Simulation summary

RuSrSi2 [#11], (100)-oriented surface, 9.0 Å film by HSE12s -> calculated VBM–CBM gap 0.00 eV
V3Zr3HfN7 [#160] by r2SCAN+rVV10+SOC -> electronic DOS in a window of about ±0.4 eV centered on the Fermi energy 0.530 states/eV per atom
ScHf2Rh4Zn [R-3m], Cd substituting for Zn, 1 in 4 by r²SCAN -> a-axis lattice constant 4.503 Å, c 22.10 Å, mean dopant–neighbour distance over the 14 closest atoms 2.956 Å, relative variation of the volume per atom 0.985 %
Ga2PtRu [#123], neutral Ga-on-Ru antisite defect, 32-atom cell by PBEsol (remark: doubtful: the average over energy may be far from the value at the Fermi level itself, and can even change the other way) -> electronic DOS in a window of about ±0.4 eV centered on the Fermi energy 0.346 states/eV per atom
OsBeSi [#107], (110)-oriented surface, 10.5 Å film by r²SCAN -> surface energy per unit area 2.32 J/m2
Lu4S5O3 [#8] by LDA (remark: doubtful) -> CBM effective mass 1.01 m_0
V3SiC [Cmcm], N substituting for C, 1 in 6 by HSE06 -> ΔE_sub -1.09 eV
GaFe4Ti3 [#123], (110)-oriented surface, 6.2 Å film by r²SCAN (remark: doubtful) -> WF 4.51 eV
MnFe2PdNi2, (110) film, about 7 Å thick (on the ordered crystal's own axes), with Pt for the outermost Mn by HSEsol -> WF 4.56 eV
chalcopyrite ZnGeAs2 [#122] by MACE-MPA-0 (machine-learned potential) -> formation energy -0.17 eV per atom [measured: formation enthalpy = -73.2 kJ/mol]
PoBiBr [P3m1], sheet, 2 layers by r2SCAN+D3(BJ) -> hole effective mass m_h* harmonically averaged over directions 1.018 m_0
Ga2AlN2As [P3m1], Si substituting for Al (3-fold site), 1 in 6 by HSE06 -> electronic DOS in a window of about ±0.4 eV centered on the Fermi energy 0.117 states/eV per atom
RuBa2NaO6, (110)-oriented film, about 12 Å thick, with N for the outermost O by r²SCAN -> electronic DOS in a window of about ±0.2 eV centered on the Fermi energy 0.318 states/eV per atom, largest on-site spin moment 0.596 Bohr magnetons
Co2RhNb [#123], neutral vacant Rh site, 32-atom cell by SOGGA -> electronic DOS in a window of about ±0.4 eV centered on the Fermi energy 1.065 states/eV per atom
Ta3Hf2Si4 [#14], (100)-oriented surface, 12.8 Å film by HISS -> WF 4.78 eV
MoGeO2 [#166] by r2SCAN+rVV10 -> calculated VBM–CBM gap 0.00 eV
Pd5Pt2Fe2 [#12], (010)-oriented surface, 7.6 Å film by HISS (remark: doubtful: it includes the strain energy of another functional's geometry) -> surface energy per unit area 1.55 J/m2
Te2As2S [#166], 2D form, 3 layers by HSE06+D3 -> calculated VBM–CBM gap 1.16 eV
Nb5Si3 [Fmmm], Fe substituting for Si (site 1 of 3), 1 in 12 by HSE06 -> electronic DOS in a window of about ±0.4 eV centered on the Fermi energy 0.301 states/eV per atom, degree of spin polarisation around E_F -9.46 %, M_tot per cell 3.388 Bohr magnetons, largest on-site spin moment 3.354 Bohr magnetons
Ta3Zr2Ge4 [#14], Nb on the Ta site (14-fold site), 1 in 12 by HSE12s -> electronic DOS in a window of about ±0.4 eV centered on the Fermi energy 0.307 states/eV per atom
Mo2Ru3Ni [P-6m2] by PBEsol -> electronic DOS in a window of about ±0.2 eV centered on the Fermi energy 1.153 states/eV per atom, degree of spin polarisation around E_F -5.73 %, G_VRH 118.1 GPa, modulus of elasticity (Hill average) 311.3 GPa, elastic constant C11 439.2 GPa, elastic constant C12 220.9 GPa
Ca2MnSbO6 [P21/m], Co substituting for Mn, 1 in 4 by r²SCAN (remark: not the ground state; doubtful: the moment doesn't fit the electron count, so bands are partly filled on this k-mesh) -> M_tot per cell 14.29 Bohr magnetons, largest on-site spin moment 3.396 Bohr magnetons
Al8CuPt2Ru [#89], Fe on the Pt site (next to 8 Al and 2 Cu), 1 in 8 by HSE06 (remark: doubtful: the cells may differ in a second way, such as a distortion that only some of them made, so their differences needn't come from the stated change) -> electronic DOS in a window of about ±0.4 eV centered on the Fermi energy 0.291 states/eV per atom
Al4Co5Mn [#123], neutral vacant Al site (site 1 of 2), 40-atom cell by r²SCAN -> mean outward relaxation of the nearest neighbours around the defect -0.096 Å, displacement d_max of the most displaced host atom 0.185 Å